Relaxed structures from a DFT study of interstitial N at the Si core of the Frank partial of vacancy type in SiC (P63mc)

They can include metastable forms and reference structures, such as a clean host or a free molecule. Learned potentials proposed many of the starting structures, and made any amorphous part.

The defect in the perfect supercell (C384NSi384, charge +2, net moment 1 μB), relaxed in r2SCAN:
769
Lattice="15.992 -20.1532 0 15.992 20.1532 0 0 0 12.3107" pbc="T T T"
C 17.763 -15.742 0.003
C 10.657 -13.223 0
C 15.99 -13.221 -0.001
C 21.321 -13.228 0
Si 14.211 -12.586 -0.001
Si 19.546 -12.592 0
C 8.884 -10.702 -0.001
C 14.215 -10.697 0
C 19.546 -10.701 0
Si 10.661 -10.075 -0.001
Si 15.992 -10.072 0
Si 21.323 -10.076 0
C 10.664 -8.189 -0.001
C 15.993 -8.187 0
C 21.323 -8.189 0
Si 12.441 -7.556 0
Si 17.77 -7.556 0
Si 23.099 -7.558 0
C 12.443 -5.663 -0.001
C 17.77 -5.663 0
C 23.099 -5.664 0
Si 10.669 -5.042 -0.001
Si 15.994 -5.038 0
Si 21.321 -5.04 0
Si 26.648 -5.042 0
C 10.669 -3.153 -0.001
C 15.993 -3.151 0
C 21.321 -3.151 0
C 26.65 -3.15 -0.001
Si 14.218 -2.519 0
Si 19.543 -2.52 0
Si 24.866 -2.52 -0.001
C 14.216 -0.625 0
C 19.541 -0.626 0
Si 10.672 -0.001 -0.001
Si 15.992 -0.001 0
Si 21.314 -0.001 0
C 5.336 1.883 -0.001
C 10.663 1.887 -0.001
C 15.99 1.887 0
C 21.317 1.887 0
Si 12.442 2.519 -0.001
Si 17.766 2.518 0
Si 23.089 2.52 0
C 7.107 4.413 0
C 12.438 4.413 0
C 17.766 4.413 0
C 23.095 4.413 0
Si 10.663 5.038 -0.001
Si 15.99 5.035 0
Si 21.317 5.036 0
Si 26.641 5.045 -0.001
C 10.661 6.926 0
C 15.99 6.925 0
C 21.321 6.924 -0.001
Si 8.885 7.558 0
Si 14.214 7.554 0
Si 19.544 7.551 -0.001
Si 24.871 7.558 -0.001
C 8.884 9.452 0
C 14.214 9.45 0
Si 10.661 10.074 0
Si 15.991 10.066 -0.001
C 10.661 11.965 0
C 15.992 11.96 -0.001
Si 12.436 12.592 0
C 12.438 14.492 0
C 17.777 14.473 -0.001
C 16 16.994 0.002
Si 14.203 17.627 0
Si 15.063 -17.586 1.539
C 15.091 -15.717 1.539
Si 13.31 -15.097 1.539
Si 18.655 -15.108 1.539
C 13.321 -13.218 1.539
C 18.655 -13.227 1.539
Si 11.543 -12.588 1.539
Si 16.879 -12.588 1.539
C 11.549 -10.698 1.539
C 16.88 -10.699 1.539
C 22.211 -10.702 1.539
Si 13.326 -10.073 1.539
Si 18.658 -10.074 1.539
C 8.001 -8.194 1.539
C 13.328 -8.187 1.539
C 18.658 -8.188 1.539
C 23.988 -8.189 1.539
Si 9.778 -7.56 1.539
Si 15.105 -7.555 1.539
Si 20.434 -7.557 1.539
Si 25.763 -7.559 1.539
C 9.782 -5.666 1.539
C 15.106 -5.663 1.539
C 20.435 -5.664 1.539
C 25.764 -5.663 1.539
Si 8.01 -5.049 1.539
Si 13.331 -5.039 1.539
Si 18.657 -5.039 1.539
Si 23.984 -5.041 1.539
C 2.762 -3.258 1.539
C 8.011 -3.157 1.539
C 13.331 -3.151 1.539
C 18.657 -3.151 1.539
C 23.985 -3.151 1.539
C 29.317 -3.142 1.539
Si 6.245 -2.534 1.539
Si 11.557 -2.521 1.539
Si 16.881 -2.519 1.539
Si 22.205 -2.52 1.539
Si 27.526 -2.519 1.539
C 1.347 -0.941 1.539
C 6.239 -0.633 1.539
C 11.553 -0.626 1.539
C 16.878 -0.625 1.539
C 22.203 -0.625 1.539
C 27.511 -0.622 1.539
N 0.293 -0.24 1.538
Si 2.954 0.033 1.539
Si 8.021 -0.002 1.539
Si 13.331 -0.001 1.539
Si 18.653 -0.001 1.539
Si 23.973 0 1.539
Si 29.256 0.018 1.539
C 2.659 1.867 1.539
C 8 1.886 1.539
C 13.327 1.887 1.539
C 18.654 1.887 1.539
C 23.98 1.888 1.539
C 29.3 1.899 1.539
Si 4.464 2.533 1.539
Si 9.781 2.52 1.539
Si 15.104 2.518 1.539
Si 20.428 2.518 1.539
Si 25.75 2.524 1.539
C 4.439 4.414 1.539
C 9.773 4.413 1.539
C 15.102 4.413 1.539
C 20.431 4.412 1.539
C 25.759 4.416 1.539
Si 8 5.04 1.539
Si 13.327 5.036 1.539
Si 18.654 5.035 1.539
Si 23.98 5.039 1.539
C 7.995 6.926 1.539
C 13.325 6.925 1.539
C 18.655 6.924 1.539
C 23.985 6.926 1.539
Si 6.221 7.559 1.539
Si 11.549 7.556 1.539
Si 16.879 7.552 1.539
Si 22.208 7.553 1.539
C 16.88 9.449 1.539
C 22.212 9.447 1.539
C 11.549 9.451 1.539
Si 7.996 10.076 1.539
Si 13.325 10.07 1.539
Si 18.659 10.063 1.539
Si 23.989 10.071 1.539
C 13.326 11.963 1.539
C 18.664 11.955 1.539
Si 15.102 12.58 1.539
Si 20.454 12.562 1.539
C 20.473 14.449 1.539
C 15.103 14.484 1.539
Si 18.709 15.024 1.539
Si 13.322 15.108 1.539
Si 16.981 17.348 1.539
C 15.956 -18.196 3.101
Si 17.767 -17.627 3.09
C 17.763 -15.742 3.075
Si 15.986 -15.099 3.08
C 10.657 -13.223 3.078
C 15.99 -13.221 3.078
C 21.321 -13.228 3.077
Si 14.211 -12.586 3.078
Si 19.546 -12.592 3.078
C 8.884 -10.702 3.078
C 14.215 -10.697 3.078
C 19.546 -10.701 3.077
Si 10.661 -10.075 3.078
Si 15.992 -10.072 3.078
Si 21.323 -10.076 3.077
C 10.664 -8.189 3.078
C 15.993 -8.187 3.078
C 21.323 -8.189 3.077
Si 7.117 -7.569 3.079
Si 12.441 -7.556 3.078
Si 17.77 -7.556 3.078
Si 23.099 -7.558 3.078
C 7.123 -5.673 3.08
C 12.443 -5.663 3.078
C 17.77 -5.663 3.077
C 23.099 -5.664 3.078
Si 5.354 -5.063 3.08
Si 10.669 -5.042 3.078
Si 15.994 -5.038 3.078
Si 21.321 -5.04 3.078
Si 26.648 -5.042 3.078
C 5.361 -3.169 3.081
C 10.669 -3.153 3.078
C 15.993 -3.151 3.078
C 21.321 -3.151 3.078
C 26.65 -3.15 3.078
Si 3.599 -2.567 3.091
Si 8.898 -2.524 3.079
Si 14.218 -2.519 3.078
Si 19.543 -2.52 3.077
Si 24.866 -2.52 3.078
C 3.613 -0.654 3.112
C 8.893 -0.628 3.08
C 14.216 -0.625 3.078
C 19.541 -0.626 3.077
C 24.861 -0.625 3.079
C 30.123 -0.619 3.103
Si 5.397 -0.001 3.094
Si 10.672 -0.001 3.079
Si 15.992 -0.001 3.078
Si 21.314 -0.001 3.078
Si 26.624 0.004 3.081
C 5.336 1.883 3.079
C 10.663 1.887 3.078
C 15.99 1.887 3.078
C 21.317 1.887 3.077
C 26.641 1.891 3.079
Si 7.122 2.523 3.079
Si 12.442 2.519 3.078
Si 17.766 2.518 3.078
Si 23.089 2.52 3.078
Si 28.406 2.534 3.083
C 7.107 4.413 3.077
C 12.438 4.413 3.078
C 17.766 4.413 3.078
C 23.095 4.413 3.078
C 28.423 4.422 3.079
Si 5.334 5.042 3.08
Si 10.663 5.038 3.078
Si 15.99 5.035 3.078
Si 21.317 5.036 3.078
Si 26.641 5.045 3.078
C 10.661 6.926 3.078
C 15.99 6.925 3.078
C 21.321 6.924 3.078
Si 8.885 7.558 3.078
Si 14.214 7.554 3.078
Si 19.544 7.551 3.078
Si 24.871 7.558 3.078
C 19.547 9.447 3.079
C 8.884 9.452 3.078
C 14.214 9.45 3.078
Si 10.661 10.074 3.078
Si 15.991 10.066 3.078
Si 21.326 10.064 3.08
C 10.661 11.965 3.077
C 15.992 11.96 3.078
C 21.331 11.952 3.083
Si 12.436 12.592 3.077
Si 17.773 12.572 3.081
C 12.438 14.492 3.077
C 17.777 14.473 3.078
Si 15.993 15.072 3.083
C 16 16.994 3.076
Si 14.203 17.627 3.078
Si 31.777 0.141 3.257
C 15.091 -15.711 4.625
Si 13.309 -15.095 4.62
Si 18.657 -15.11 4.617
C 13.321 -13.217 4.617
C 18.655 -13.227 4.615
Si 11.543 -12.588 4.617
Si 16.88 -12.587 4.617
C 11.549 -10.697 4.617
C 16.881 -10.698 4.616
C 22.211 -10.702 4.616
Si 7.997 -10.081 4.618
Si 13.326 -10.072 4.617
Si 18.658 -10.074 4.616
C 8.001 -8.192 4.619
C 13.328 -8.187 4.617
C 18.658 -8.188 4.616
C 23.988 -8.189 4.616
Si 9.778 -7.56 4.617
Si 15.105 -7.555 4.616
Si 20.434 -7.557 4.616
Si 25.763 -7.559 4.617
C 9.78 -5.665 4.618
C 15.106 -5.662 4.616
C 20.435 -5.664 4.616
C 25.765 -5.663 4.616
Si 8.009 -5.046 4.619
Si 13.331 -5.039 4.617
Si 18.657 -5.039 4.616
Si 23.984 -5.041 4.616
C 2.669 -3.151 4.614
C 8.009 -3.156 4.619
C 13.331 -3.151 4.617
C 18.657 -3.151 4.616
C 23.985 -3.151 4.617
C 29.32 -3.15 4.615
Si 6.241 -2.532 4.623
Si 11.557 -2.52 4.617
Si 16.881 -2.519 4.616
Si 22.205 -2.52 4.617
Si 27.53 -2.522 4.618
C 0.87 -0.61 4.576
C 6.239 -0.633 4.63
C 11.553 -0.626 4.618
C 16.879 -0.625 4.616
C 22.203 -0.626 4.617
C 27.508 -0.625 4.625
Si 2.67 0.009 4.617
Si 8.018 -0.001 4.622
Si 13.331 -0.001 4.617
Si 18.653 -0.001 4.616
Si 23.972 0 4.618
C 2.662 1.887 4.615
C 7.999 1.886 4.618
C 13.327 1.888 4.617
C 18.653 1.887 4.616
C 23.979 1.888 4.617
C 29.299 1.899 4.625
Si 4.449 2.523 4.619
Si 9.78 2.52 4.617
Si 15.104 2.518 4.617
Si 20.428 2.518 4.616
Si 25.748 2.525 4.618
C 4.44 4.412 4.616
C 9.773 4.413 4.617
C 15.102 4.413 4.617
C 20.43 4.413 4.616
C 25.758 4.417 4.617
Si 7.999 5.039 4.618
Si 13.326 5.037 4.617
Si 18.654 5.035 4.617
Si 23.979 5.039 4.617
C 7.995 6.926 4.616
C 13.325 6.926 4.617
C 18.655 6.924 4.617
C 23.985 6.926 4.617
Si 6.22 7.559 4.617
Si 11.55 7.556 4.617
Si 16.879 7.553 4.617
Si 22.208 7.553 4.617
C 16.88 9.45 4.617
C 22.212 9.447 4.619
C 11.549 9.452 4.616
Si 7.996 10.076 4.616
Si 13.325 10.072 4.616
Si 18.659 10.066 4.618
C 13.326 11.965 4.616
C 18.661 11.958 4.619
Si 15.103 12.584 4.618
Si 20.439 12.584 4.617
C 15.103 14.488 4.62
C 20.44 14.485 4.615
Si 13.322 15.109 4.618
Si 18.664 15.099 4.619
Si 16.885 17.629 4.614
Si 15.067 -17.581 4.654
Si 29.253 0.012 4.656
C 15.983 -18.256 6.157
Si 17.765 -17.625 6.159
C 17.764 -15.737 6.154
Si 15.989 -15.096 6.161
C 10.657 -13.223 6.155
C 15.991 -13.218 6.157
C 21.321 -13.228 6.155
Si 14.212 -12.586 6.156
Si 19.546 -12.593 6.155
C 8.885 -10.701 6.156
C 14.215 -10.696 6.155
C 19.545 -10.701 6.155
Si 10.661 -10.075 6.156
Si 15.992 -10.072 6.155
Si 21.323 -10.076 6.155
C 10.664 -8.188 6.156
C 15.993 -8.187 6.155
C 21.323 -8.189 6.155
Si 7.112 -7.562 6.156
Si 12.441 -7.556 6.155
Si 17.77 -7.556 6.155
Si 23.099 -7.559 6.155
C 7.112 -5.665 6.155
C 12.443 -5.663 6.156
C 17.77 -5.663 6.155
C 23.099 -5.664 6.155
Si 5.338 -5.046 6.156
Si 10.669 -5.041 6.156
Si 15.994 -5.038 6.155
Si 21.321 -5.04 6.155
Si 26.649 -5.042 6.156
C 5.334 -3.153 6.155
C 10.668 -3.152 6.156
C 15.994 -3.151 6.155
C 21.321 -3.152 6.155
C 26.651 -3.151 6.156
Si 3.561 -2.524 6.158
Si 8.896 -2.523 6.158
Si 14.219 -2.519 6.155
Si 19.543 -2.52 6.155
Si 24.867 -2.521 6.156
C 3.545 -0.626 6.151
C 8.891 -0.627 6.159
C 14.216 -0.625 6.155
C 19.541 -0.626 6.155
C 24.861 -0.625 6.158
C 30.195 -0.62 6.157
Si 5.335 -0.001 6.157
Si 10.671 -0.001 6.157
Si 15.992 -0.001 6.155
Si 21.313 -0.001 6.155
Si 26.624 0.004 6.164
Si 31.966 0.013 6.168
C 5.329 1.885 6.155
C 10.662 1.887 6.156
C 15.99 1.887 6.155
C 21.316 1.887 6.155
C 26.638 1.891 6.158
Si 7.112 2.52 6.156
Si 12.441 2.519 6.156
Si 17.766 2.518 6.155
Si 23.088 2.52 6.155
Si 28.405 2.534 6.163
C 7.106 4.412 6.155
C 12.437 4.414 6.155
C 17.766 4.413 6.155
C 23.094 4.414 6.155
C 28.42 4.423 6.157
Si 5.333 5.04 6.156
Si 10.663 5.038 6.156
Si 15.99 5.036 6.155
Si 21.316 5.036 6.155
Si 26.641 5.046 6.156
C 10.66 6.926 6.155
C 15.99 6.925 6.155
C 21.32 6.924 6.156
Si 8.885 7.558 6.155
Si 14.214 7.555 6.155
Si 19.544 7.553 6.156
Si 24.871 7.559 6.156
C 19.546 9.449 6.156
C 8.884 9.452 6.155
C 14.215 9.452 6.155
Si 10.661 10.074 6.155
Si 15.992 10.07 6.156
Si 21.324 10.07 6.156
C 10.661 11.965 6.155
C 15.993 11.964 6.156
C 21.325 11.962 6.156
Si 12.436 12.592 6.156
Si 17.771 12.588 6.156
C 12.438 14.491 6.155
C 17.771 14.489 6.155
Si 15.995 15.11 6.157
C 15.994 17.01 6.151
Si 14.209 17.633 6.157
Si 15.088 -17.619 7.694
C 15.097 -15.731 7.694
Si 13.317 -15.102 7.694
Si 18.658 -15.109 7.694
C 13.324 -13.22 7.694
C 18.656 -13.226 7.694
Si 11.545 -12.59 7.694
Si 16.881 -12.585 7.694
C 11.55 -10.698 7.694
C 16.881 -10.696 7.694
C 22.211 -10.702 7.694
Si 7.996 -10.079 7.694
Si 13.326 -10.072 7.694
Si 18.658 -10.074 7.694
C 7.999 -8.19 7.694
C 13.329 -8.187 7.694
C 18.659 -8.188 7.694
C 23.988 -8.189 7.694
Si 9.776 -7.558 7.694
Si 15.106 -7.555 7.694
Si 20.435 -7.557 7.694
Si 25.763 -7.56 7.694
C 9.777 -5.663 7.694
C 15.107 -5.662 7.694
C 20.435 -5.664 7.694
C 25.764 -5.664 7.694
Si 8.003 -5.043 7.694
Si 13.332 -5.039 7.694
Si 18.658 -5.039 7.694
Si 23.984 -5.041 7.694
C 2.666 -3.151 7.694
C 8 -3.152 7.694
C 13.331 -3.151 7.694
C 18.657 -3.151 7.694
C 23.985 -3.152 7.694
C 29.317 -3.148 7.694
Si 6.227 -2.524 7.694
Si 11.558 -2.52 7.694
Si 16.881 -2.519 7.694
Si 22.205 -2.521 7.694
Si 27.533 -2.52 7.694
C 0.885 -0.622 7.694
C 6.216 -0.628 7.694
C 11.555 -0.626 7.694
C 16.879 -0.625 7.694
C 22.2 -0.626 7.694
C 27.53 -0.622 7.694
Si 2.667 0.005 7.694
Si 8.002 -0.002 7.694
Si 13.332 -0.001 7.694
Si 18.653 -0.001 7.694
Si 23.969 0 7.694
Si 29.298 0.008 7.694
C 2.661 1.889 7.694
C 7.996 1.886 7.694
C 13.327 1.888 7.694
C 18.653 1.887 7.694
C 23.976 1.889 7.694
C 29.307 1.895 7.694
Si 4.444 2.523 7.694
Si 9.777 2.519 7.694
Si 15.104 2.518 7.694
Si 20.427 2.518 7.694
Si 25.745 2.526 7.694
C 4.44 4.413 7.694
C 9.772 4.413 7.694
C 15.102 4.413 7.694
C 20.43 4.412 7.694
C 25.756 4.417 7.694
Si 7.998 5.038 7.694
Si 13.326 5.037 7.694
Si 18.653 5.035 7.694
Si 23.978 5.04 7.694
C 7.995 6.925 7.694
C 13.325 6.926 7.694
C 18.655 6.925 7.694
C 23.984 6.927 7.694
Si 6.22 7.558 7.694
Si 11.55 7.557 7.694
Si 16.879 7.554 7.694
Si 22.207 7.555 7.694
C 11.55 9.453 7.694
C 16.88 9.451 7.694
C 22.211 9.45 7.694
Si 7.996 10.075 7.694
Si 13.326 10.073 7.694
Si 18.658 10.07 7.694
C 13.328 11.966 7.694
C 18.659 11.963 7.694
Si 15.103 12.592 7.694
Si 20.438 12.589 7.694
C 15.105 14.495 7.694
C 20.437 14.488 7.694
Si 13.324 15.111 7.694
Si 18.663 15.107 7.694
Si 16.884 17.631 7.694
C 15.983 -18.256 9.231
Si 17.765 -17.624 9.229
C 17.764 -15.737 9.234
Si 15.989 -15.096 9.226
C 10.657 -13.223 9.232
C 15.991 -13.218 9.231
C 21.321 -13.228 9.233
Si 14.212 -12.586 9.232
Si 19.546 -12.593 9.233
C 8.885 -10.701 9.232
C 14.215 -10.696 9.233
C 19.545 -10.701 9.233
Si 10.661 -10.075 9.232
Si 15.992 -10.072 9.233
Si 21.323 -10.076 9.233
C 10.664 -8.188 9.232
C 15.993 -8.187 9.233
C 21.323 -8.189 9.233
Si 7.112 -7.562 9.232
Si 12.441 -7.556 9.232
Si 17.77 -7.556 9.233
Si 23.099 -7.559 9.233
C 7.112 -5.665 9.233
C 12.443 -5.663 9.232
C 17.77 -5.663 9.233
C 23.099 -5.664 9.233
Si 5.338 -5.046 9.232
Si 10.669 -5.041 9.232
Si 15.994 -5.038 9.233
Si 21.321 -5.04 9.233
Si 26.649 -5.042 9.232
C 5.334 -3.153 9.233
C 10.668 -3.152 9.232
C 15.994 -3.151 9.233
C 21.321 -3.152 9.233
C 26.651 -3.151 9.232
Si 3.561 -2.524 9.23
Si 8.896 -2.523 9.23
Si 14.219 -2.519 9.233
Si 19.543 -2.52 9.233
Si 24.867 -2.521 9.232
C 3.545 -0.626 9.237
C 8.891 -0.627 9.229
C 14.216 -0.625 9.233
C 19.541 -0.626 9.233
C 24.861 -0.625 9.23
C 30.195 -0.62 9.231
Si 5.335 -0.001 9.231
Si 10.671 -0.001 9.231
Si 15.992 -0.001 9.233
Si 21.313 -0.001 9.233
Si 26.624 0.004 9.224
Si 31.966 0.013 9.22
C 5.329 1.885 9.233
C 10.662 1.887 9.232
C 15.99 1.887 9.233
C 21.316 1.887 9.233
C 26.638 1.891 9.23
Si 7.112 2.52 9.232
Si 12.441 2.519 9.232
Si 17.766 2.518 9.233
Si 23.088 2.52 9.233
Si 28.405 2.534 9.225
C 7.106 4.412 9.233
C 12.437 4.414 9.233
C 17.766 4.413 9.233
C 23.094 4.414 9.233
C 28.42 4.423 9.231
Si 5.333 5.04 9.232
Si 10.663 5.038 9.232
Si 15.99 5.036 9.233
Si 21.316 5.036 9.233
Si 26.641 5.046 9.232
C 10.66 6.926 9.233
C 15.99 6.925 9.233
C 21.32 6.924 9.232
Si 8.885 7.558 9.232
Si 14.214 7.555 9.233
Si 19.543 7.553 9.232
Si 24.871 7.559 9.232
C 19.546 9.449 9.232
C 8.884 9.452 9.233
C 14.215 9.452 9.233
Si 10.661 10.074 9.233
Si 15.992 10.07 9.232
Si 21.324 10.07 9.232
C 10.661 11.965 9.233
C 15.993 11.964 9.232
C 21.325 11.962 9.232
Si 12.436 12.592 9.232
Si 17.771 12.588 9.232
C 12.438 14.491 9.232
C 17.771 14.489 9.233
Si 15.995 15.11 9.231
C 15.994 17.01 9.238
Si 14.209 17.633 9.231
Si 15.067 -17.581 10.734
Si 29.253 0.012 10.732
C 15.091 -15.711 10.763
Si 13.309 -15.095 10.768
Si 18.657 -15.11 10.771
C 13.321 -13.217 10.771
C 18.655 -13.227 10.773
Si 11.543 -12.588 10.771
Si 16.88 -12.587 10.771
C 11.549 -10.697 10.771
C 16.881 -10.698 10.772
C 22.211 -10.702 10.772
Si 7.997 -10.081 10.77
Si 13.326 -10.072 10.771
Si 18.658 -10.074 10.772
C 8.001 -8.192 10.769
C 13.328 -8.187 10.771
C 18.658 -8.188 10.772
C 23.988 -8.189 10.772
Si 9.778 -7.56 10.771
Si 15.105 -7.555 10.772
Si 20.434 -7.557 10.772
Si 25.763 -7.559 10.771
C 9.78 -5.665 10.77
C 15.106 -5.662 10.771
C 20.435 -5.664 10.772
C 25.765 -5.663 10.771
Si 8.009 -5.046 10.769
Si 13.331 -5.039 10.771
Si 18.657 -5.039 10.772
Si 23.984 -5.041 10.771
C 2.669 -3.151 10.774
C 8.009 -3.156 10.769
C 13.331 -3.151 10.771
C 18.657 -3.151 10.772
C 23.985 -3.151 10.771
C 29.321 -3.15 10.773
Si 6.241 -2.532 10.765
Si 11.557 -2.52 10.771
Si 16.881 -2.519 10.772
Si 22.205 -2.52 10.771
Si 27.53 -2.522 10.77
C 0.87 -0.61 10.812
C 6.239 -0.633 10.758
C 11.553 -0.626 10.77
C 16.879 -0.625 10.772
C 22.203 -0.626 10.771
C 27.508 -0.625 10.762
Si 2.67 0.009 10.772
Si 8.018 -0.001 10.766
Si 13.331 -0.001 10.771
Si 18.653 -0.001 10.772
Si 23.972 0 10.77
C 2.662 1.887 10.773
C 7.999 1.886 10.77
C 13.327 1.888 10.771
C 18.653 1.887 10.772
C 23.979 1.888 10.771
C 29.299 1.899 10.763
Si 4.449 2.523 10.769
Si 9.78 2.52 10.771
Si 15.104 2.518 10.771
Si 20.428 2.518 10.772
Si 25.748 2.525 10.77
C 4.44 4.412 10.772
C 9.773 4.413 10.771
C 15.102 4.413 10.771
C 20.43 4.413 10.772
C 25.758 4.417 10.771
Si 7.999 5.039 10.77
Si 13.326 5.037 10.771
Si 18.654 5.035 10.771
Si 23.979 5.039 10.771
C 7.995 6.926 10.772
C 13.325 6.926 10.771
C 18.655 6.924 10.771
C 23.985 6.926 10.771
Si 6.22 7.559 10.771
Si 11.55 7.556 10.771
Si 16.879 7.553 10.771
Si 22.208 7.553 10.77
C 16.88 9.45 10.771
C 22.212 9.447 10.769
C 11.549 9.452 10.772
Si 7.996 10.076 10.771
Si 13.325 10.072 10.771
Si 18.659 10.066 10.77
C 13.326 11.965 10.772
C 18.661 11.958 10.769
Si 15.103 12.584 10.77
Si 20.439 12.584 10.771
C 15.103 14.488 10.768
C 20.44 14.485 10.773
Si 13.322 15.109 10.77
Si 18.664 15.099 10.769
Si 16.885 17.629 10.774
Si 31.777 0.141 12.131
C 15.956 -18.196 12.287
Si 17.767 -17.627 12.298
Si 15.986 -15.099 12.308
Si 7.117 -7.569 12.309
C 7.123 -5.673 12.308
Si 5.354 -5.063 12.308
C 5.361 -3.169 12.307
Si 3.599 -2.567 12.298
Si 8.898 -2.524 12.309
C 3.613 -0.654 12.276
C 8.893 -0.628 12.308
C 24.861 -0.625 12.309
C 30.123 -0.619 12.285
Si 5.397 -0.001 12.294
Si 26.624 0.004 12.307
C 26.641 1.891 12.309
Si 7.122 2.523 12.309
Si 28.406 2.534 12.305
C 28.423 4.422 12.309
Si 5.334 5.042 12.308
C 19.547 9.447 12.309
Si 21.326 10.064 12.308
C 21.331 11.952 12.305
Si 17.773 12.572 12.307
Si 15.993 15.072 12.305
